(10-11)-oriented Al7La6 surface in R-3m, film 9.9 angstroms in thickness
functional: r²SCAN+rVV10
work function Φ: 2.89 eV

C40 TiSi2 in P6222, (11-20) surface, 3.9 Å film
functional: HSE06
work function Φ: 3.72 eV
expt.: TiSi2 (Fddd): work function = 4 eV

(10-10)-oriented Ca3Ge2In3Rh surface in P-62m, film 19.0 angstroms in thickness
functional: WC
work function Φ: 2.72 eV

(11-20)-oriented discandium carbide surface in P-3m1, film 9.9 angstroms in thickness
functional: PBEsol
work function Φ: 3.05 eV

(110)-oriented Fe2GaTi3 surface in P4/mmm, film 6.2 angstroms in thickness
functional: PBEsol
work function Φ: 4.44 eV

(110)-oriented AlMg3Zn surface in C2/m, film 4.2 angstroms in thickness
functional: HSE06
work function Φ: 3.37 eV

(10-10)-oriented Cu3MgZn2 surface in P63/mmc, film 10.8 angstroms in thickness
functional: HSE06
work function Φ: 4.11 eV

(100)-oriented Ca2Cu9Sr surface in C2/m, film 4.2 angstroms in thickness
functional: optB88-vdW
work function Φ: 2.93 eV

(010)-oriented Ni2Si2TiW surface in P21/m, film 9.0 angstroms in thickness
functional: HSE06
work function Φ: 4.69 eV

(110)-oriented Co5MnTi4 surface in P4/mmm, film 8.3 angstroms in thickness
functional: PBEsol
work function Φ: 4.32 eV

Ir3Co, (100) film, about 8 Å thick, with Fe for the outermost Co
functional: r2SCAN
remark: doubtful
work function Φ: 5.19 eV

Ga2Mn2Si, (0001) surface slab, ca. 10 Å thick, in the ordered crystal's own setting
functional: SOGGA
work function Φ: 4.44 eV

(100)-oriented Cr8V surface in I4/mmm, film 8.5 angstroms in thickness
functional: r2SCAN
work function Φ: 4.32 eV

(110)-oriented Ge4La2PdRh surface in Amm2, film 6.2 angstroms in thickness
functional: r2SCAN
work function Φ: 3.87 eV

Fe3Ga2, (10-11) surface slab, t ≈ 8 Å, outermost Fe atoms replaced with Cu
functional: PBEsol
work function Φ: 4.49 eV

(11-20)-oriented Cr2Mn3V4 surface in P-3m1, film 8.0 angstroms in thickness
functional: WC
work function Φ: 4.48 eV